Computed values

Compound, Case, Functional, "r(Cl-Zr) at the TS, bond formed [Å]", "r(Ge-F) at the TS, bond formed [Å]", "Germanium-chlorine distance in the transition-state geometry, for the bond that breaks [Å]", "Fluorine-zirconium distance in the transition-state geometry, for the bond that breaks [Å]", Lower bound on the barrier's imaginary frequency along the reaction coordinate at the transition state [cm⁻¹]
"ZrF4 (β polymorph), (100) surface", "ligand transfer F* + GeCl4 → Cl* + GeFCl3, which hands Cl to a top Zr atom (originally bonded to 6 F), A = 1.54 nm² per surface cell", r2SCAN+rVV10, 2.58, 2.08, 2.41, 2.06, 55